Calculated properties

When ZrTi3O8 (space group Cm) (at 20 GPa) is calculated with HSE06 hybrid DFT, the calculated minimum direct band gap is 4.088 eV. We ran DFT (PBEsol) on Ru3Co3Ni (space group R3m) (-1.5% uniaxial strain along [0001]) and found that its a is 2.591 Å, its unit-cell parameter c is 42.41 Å, its mass per unit volume is 10.88 g cm⁻³, its avg. NN distance rNN is 2.470 Å, its smallest first-neighbour distance of cobalt is 2.403 Å and its maximum first-shell bond length around cobalt is 2.591 Å. When WTiO4 (space group Cmmm, orthorhombic) (biaxial ε∥ = +3%, (010) plane) is calculated with DFT (PBE), the density of electronic states g(E) within roughly 0.2 eV on either side of the Fermi level is 0.688 states/eV per atom. We ran r2SCAN meta-GGA on sulvanite (Cu3VS4) and found that its calculated minimum direct band gap is 1.564 eV. When Ba2CaHf3O9 (space group P4/mmm) is calculated with DFT (PBE), the E_form is -3.34 eV/atom. When V2Se5 (space group I4/mmm, tetragonal) is calculated with DFT (PBE), the V/N is 34.8 Å^3/atom. When ordered In0.25Al0.75P0.5As0.5 (space group R3m, rhombohedral) (-2.25% biaxial (0001) strain at constant perpendicular cell length) is calculated with revTPSS, the calculated bandgap is 1.13 eV. We ran GW (G0W0@PBE) on GeSi5 (space group P3m1, trigonal) and found that its calculated minimum direct band gap is 1.956 eV. When Pb2Ga2Te5 (space group P-3m1, trigonal) (biaxial ε∥ = -1%, (11-20) plane) is calculated with DFT-LDA, the density of electronic states g(E) within roughly 0.2 eV on either side of the Fermi level is 0.404 states/eV per atom. We ran PBE+D3(BJ) on LiMo3S6 (space group P-3m1, trigonal) (at the lattice parameters of LiMo3Se6) and found that its density of electronic states g(E) within roughly 0.2 eV on either side of the Fermi level is 0.610 states/eV per atom. Measurements on V2O5 (Pmmn) find a formation enthalpy of -370.6 kcal/mol (298.15 K). When delta-V2O5 is calculated with BLYP, the E_form is -2.54 eV/atom. When CoAg2Al5 (space group P-3m1) (-0.8% uniaxial strain along [0001]) is calculated with DFT (PBE), the V/N is 15.6 Å^3/atom.